Simulation summary

Task: estimate the r²SCAN+U result for tetragonal silver copper oxide AgCuO2 in I41/a.
Answer: total magnetic moment per atom 0.00 μB per atom

Q: What does r²SCAN+rVV10 give for CdZnSb4O8 in P2?
A: The total magnetic moment per atom is 0.00 μB per atom.